First-principles data

According to DFT-PBEsol, a Sc(Hf) center in HfTa₅C₆ [#164] (1/4 substitution) has an electronic density of states near the Fermi level (within about 0.4 eV) of 0.296 states/eV per atom.
According to DFT-PBEsol, Zr₄RhGa [#97] has a formation energy per atom of -0.53 eV per atom.